First-principles data

When CuZnTe$_2$ (I$\bar{4}$2d) is calculated with r2SCAN+rVV10, the computed band gap is 0.0 eV.